| crystal | system | theory | remark | result |
|---|---|---|---|---|
| NH₃ + Si(OH)₂(OSiH₃)₂ reaction yielding Si(OH)₂(NH₂)(OSiH₃) + SiH₃(OH) in water | un-ionized molecules at 1 M in pure water, without explicit solvation | LC-ωPBE-D3(BJ)/SMD//B3LYP-D4 | checked against only a few measurements | Gibbs free energy of reaction at 25 °C 49.7 kJ mol⁻¹ |
| Si(NH₂)₄ + H₂O₂ reaction yielding NH₃ + Si(NH₂)₃(OOH) in water | un-ionized molecules at 1 M in pure water, without explicit solvation | r2SCAN-D4/SMD//B3LYP-D4 | checked against only a few measurements | Gibbs free energy of reaction at 25 °C -42.7 kJ mol⁻¹ |
| H₂O + GeH(SiH₃)₃ reaction yielding GeH(OH)(SiH₃)₂ + SiH₄ in water | un-ionized molecules at 1 M in pure water, without explicit solvation | ωB97M-V/C-PCM//B3LYP-D4 | checked against only a few measurements | Gibbs free energy of reaction at 25 °C 6.5 kJ mol⁻¹ |
| conversion of H₂O + Si(OH)₃(CH₂Si(OH)₃) to Si(OH)₃(CH₃) + Si(OH)₄ in water | un-ionized molecules at 1 M in pure water, without explicit solvation | LC-ωPBE-D3(BJ)/SMD//B3LYP-D4 | checked against only a few measurements | Gibbs free energy of reaction at 25 °C -86.7 kJ mol⁻¹ |
| HF + SiF(OH)₂(OSiF₃) reaction yielding SiF₄ + SiF(OH)₃ in water | un-ionized molecules at 1 M in pure water, without explicit solvation | ωB97M-V/C-PCM//B3LYP-D4 | checked against only a few measurements | Gibbs free energy of reaction at 25 °C -12.6 kJ mol⁻¹ |
| conversion of HF + Si(OH)₃(OB(OH)₂) to B(OH)₃ + SiF(OH)₃ in water | un-ionized molecules at 1 M in pure water, without explicit solvation | ωB97M-V/SMD//B3LYP-D4 | ωB97M-V favors borates' fluorination far too much, to judge by measurements; the continuum hydrates HF too weakly | Gibbs free energy of reaction at 25 °C -44.6 kJ mol⁻¹; electronic reaction energy -35.8 kJ mol⁻¹ |
| HF + Si(NH₂)₃(SiH₃) reaction yielding SiF(NH₂)₃ + SiH₄ in water | un-ionized molecules at 1 M in pure water, without explicit solvation | ωB97M-V/SMD//B3LYP-D4 | checked against only a few measurements; the continuum hydrates HF too weakly | Gibbs free energy of reaction at 25 °C -174.0 kJ mol⁻¹; electronic reaction energy -168.0 kJ mol⁻¹ |
| Si(CH₃)₃(OSi(OH)₃) + HCl → SiCl(CH₃)₃ + Si(OH)₄ (in water) | un-ionized molecules at 1 M in pure water, without explicit solvation | ωB97M-V/SMD//B3LYP-D4 | checked against only a few measurements | Gibbs free energy of reaction at 25 °C -8.8 kJ mol⁻¹; electronic reaction energy -5.5 kJ mol⁻¹ |
| HF + Si(OH)₂(OSiH₃)(CH₂SiH₃) reaction yielding SiH₃(OH) + SiF(OH)₂(CH₂SiH₃) in water | un-ionized molecules at 1 M in pure water, without explicit solvation | ωB97M-V/C-PCM//B3LYP-D4 | checked against only a few measurements | Gibbs free energy of reaction at 25 °C -30.2 kJ mol⁻¹ |
| the aqueous reaction SiF2(NH2)(N(SiH3)2) + H3PO4 → SiF2(NH2)(OP(O)(OH)2) + SiH3(NHSiH3) | undissociated molecules at 1 mol/L in pure water, no explicit solvent | PBE0-D3(BJ)/SMD//B3LYP-D4 | checked against only a few measurements | Gibbs free energy of reaction at 25 °C -25.4 kJ mol⁻¹ |
| CH₃C(O)OOH + Si(OH)₃(AsH₂) reaction yielding CH₃COOH + Si(OH)₃(OAsH₂) in water | un-ionized molecules at 1 M in pure water, without explicit solvation | ωB97M-V/C-PCM//B3LYP-D4 | checked against only a few measurements | Gibbs free energy of reaction at 25 °C -391.2 kJ mol⁻¹ |
| conversion of HF + Hf(NH₂)₃(NHHf(NH₂)₃) to HfF(NH₂)₃ + Hf(NH₂)₄ in water | un-ionized molecules at 1 M in pure water, without explicit solvation | r2SCAN-D4/SMD//B3LYP-D4 | checked against only a few measurements; the continuum hydrates HF too weakly | Gibbs free energy of reaction at 25 °C -119.0 kJ mol⁻¹ |
| H₂O + GeH₂F(GeH₃) reaction yielding GeH₄ + GeH₂F(OH) in water | un-ionized molecules at 1 M in pure water, without explicit solvation | PBE0-D3(BJ)/SMD//B3LYP-D4 | checked against only a few measurements | Gibbs free energy of reaction at 25 °C -5.4 kJ mol⁻¹ |
| conversion of H₂O + Sn(OH)₂(CH₃)(OSn(OH)₃) to Sn(OH)₃(CH₃) + Sn(OH)₄ in water | un-ionized molecules at 1 M in pure water, without explicit solvation | r2SCAN-D4/SMD//B3LYP-D4 | checked against only a few measurements | Gibbs free energy of reaction at 25 °C -4.8 kJ mol⁻¹ |
| aqueous reaction H2O + H16OSi10 (SMILES O[SiH]1[SiH]2[SiH2][SiH]3[SiH2][SiH]([SiH2]2)[SiH2][SiH]1[SiH2]3) → H16O2Si10 (SMILES O[Si]1(O)[SiH]2[SiH2][SiH]3[SiH2][SiH]([SiH2]2)[SiH2][SiH]1[SiH2]3) + H2 | un-ionized molecules at 1 M in pure water, without explicit solvation | r2SCAN-D4/SMD//B3LYP-D4 | checked against only a few measurements | Gibbs free energy of reaction at 25 °C -79.0 kJ mol⁻¹ |
| the aqueous reaction H2O + Y(OH)2(OY(OH)2(H2O))(H2O) → Y(OH)3(H2O) + Y(OH)3(H2O) | undissociated molecules at 1 mol/L in pure water, no explicit solvent | ωB97M-V/C-PCM//B3LYP-D4 | checked against only a few measurements | Gibbs free energy of reaction at 25 °C 52.4 kJ mol⁻¹ |
| H₂O₂ + SiH₂(OH)(SiH₂PH₂) reaction yielding H₂O + SiH₂(OH)(OSiH₂PH₂) in water | un-ionized molecules at 1 M in pure water, without explicit solvation | ωB97M-V/C-PCM//B3LYP-D4 | checked against only a few measurements | Gibbs free energy of reaction at 25 °C -538.6 kJ mol⁻¹ |
| reaction H₃PO₄ + Ti(OH)₃(NHTi(OH)₃) → Ti(OH)₃(OP(O)(OH)₂) + Ti(OH)₃(NH₂) in aqueous solution | un-ionized molecules at 1 M in pure water, without explicit solvation | PBE0-D3(BJ)/SMD//B3LYP-D4 | checked against only a few measurements | Gibbs free energy of reaction at 25 °C -86.1 kJ mol⁻¹ |
| aqueous reaction HF + [Si(OH)3(OGa(OH)3)]⁻ → Si(OH)4 + [GaF(OH)3]⁻ | un-ionized molecules at 1 M in pure water, without explicit solvation | ωB97M-V/C-PCM//B3LYP-D4 | checked against only a few measurements; continuum solvation is poor at so high a charge | Gibbs free energy of reaction at 25 °C -31.0 kJ mol⁻¹ |
| HBr + InCl₂(PH₂)(H₂O) reaction yielding PH₃ + InBrCl₂(H₂O) in water | un-ionized molecules at 1 M in pure water, without explicit solvation | DLPNO-CCSD(T)/CBS//B3LYP-D4 plus ωB97M-V/SMD solvation | checked against only a few measurements | Gibbs free energy of reaction at 25 °C -65.2 kJ mol⁻¹ |
| NH₃ + SiH₂(SiH₃)₂ reaction yielding SiH(NH₂)(SiH₃)₂ + H₂ in water | un-ionized molecules at 1 M in pure water, without explicit solvation | PBE0-D3(BJ)/SMD//B3LYP-D4 | checked against only a few measurements | Gibbs free energy of reaction at 25 °C -1.1 kJ mol⁻¹ |
| reaction in water from reactants Si(CH₃)(OSiH₃)₃ and H₃PO₄ to products CH₄ and Si(OSiH₃)₃(OP(O)(OH)₂) | un-ionized molecules at 1 M in pure water, without explicit solvation | r2SCAN-D4/SMD//B3LYP-D4 | checked against only a few measurements | Gibbs free energy of reaction at 25 °C -89.9 kJ mol⁻¹ |
| H₂O₂ + SiH(OH)(GeH₃)₂ reaction yielding H₂O + Si(OH)₂(GeH₃)₂ in water | un-ionized molecules at 1 M in pure water, without explicit solvation | r2SCAN-D4/SMD//B3LYP-D4 | checked against only a few measurements | Gibbs free energy of reaction at 25 °C -428.4 kJ mol⁻¹ |
| CH₃C(O)OOH + GeH₂F(GeH₃) reaction yielding CH₃COOH + GeHF(OH)(GeH₃) in water | un-ionized molecules at 1 M in pure water, without explicit solvation | LC-ωPBE-D3(BJ)/SMD//B3LYP-D4 | checked against only a few measurements | Gibbs free energy of reaction at 25 °C -380.7 kJ mol⁻¹ |
| H₂O + In(OH)₂(SbH₂)(H₂O) reaction yielding In(OH)₃(H₂O) + SbH₃ in water | un-ionized molecules at 1 M in pure water, without explicit solvation | ωB97M-V/C-PCM//B3LYP-D4 | checked against only a few measurements | Gibbs free energy of reaction at 25 °C 54.7 kJ mol⁻¹ |
| Br₂ + SiF₂(SiH₃)₂ reaction yielding SiF₂Br(SiH₃) + SiH₃Br in water | un-ionized molecules at 1 M in pure water, without explicit solvation | DLPNO-CCSD(T)/CBS//B3LYP-D4 plus ωB97M-V/SMD solvation | checked against only a few measurements | Gibbs free energy of reaction at 25 °C -293.4 kJ mol⁻¹ |
| reaction in water from reactants H₃PO₄ and SiF₂(OH)₂ to products H₂O and SiF₂(OH)(OP(O)(OH)₂) | un-ionized molecules at 1 M in pure water, without explicit solvation | r2SCAN-D4/SMD//B3LYP-D4 | checked against only a few measurements | Gibbs free energy of reaction at 25 °C 22.2 kJ mol⁻¹ |
| H₂O₂ + GeH₃(OH) reaction yielding H₂O + GeH₃(OOH) in water | un-ionized molecules at 1 M in pure water, without explicit solvation | PBE0-D3(BJ)/SMD//B3LYP-D4 | checked against only a few measurements | Gibbs free energy of reaction at 25 °C 8.1 kJ mol⁻¹ |
| H₂O₂ + Si(OH)(GeH₃)(SiH₃)₂ reaction yielding H₂O + Si(OH)(GeH₃)(SiH₃)(OSiH₃) in water | un-ionized molecules at 1 M in pure water, without explicit solvation | PBE0-D3(BJ)/SMD//B3LYP-D4 | checked against only a few measurements | Gibbs free energy of reaction at 25 °C -490.8 kJ mol⁻¹ |
| HF + SiH(SiH₃)₃ reaction yielding SiF(SiH₃)₃ + H₂ in water | un-ionized molecules at 1 M in pure water, without explicit solvation | ωB97M-V/C-PCM//B3LYP-D4 | checked against only a few measurements | Gibbs free energy of reaction at 25 °C -70.2 kJ mol⁻¹ |
| HF + SiH₂(OH)(SiH₃) reaction yielding SiH₂F(SiH₃) + H₂O in water | un-ionized molecules at 1 M in pure water, without explicit solvation | PBE0-D3(BJ)/SMD//B3LYP-D4 | checked against only a few measurements; the continuum hydrates HF too weakly | Gibbs free energy of reaction at 25 °C -30.2 kJ mol⁻¹ |
| H₂O + SiF₃(SiH₂OH) reaction yielding SiHF₃ + SiH₂(OH)₂ in water | un-ionized molecules at 1 M in pure water, without explicit solvation | PBE0-D3(BJ)/SMD//B3LYP-D4 | checked against only a few measurements | Gibbs free energy of reaction at 25 °C -110.0 kJ mol⁻¹ |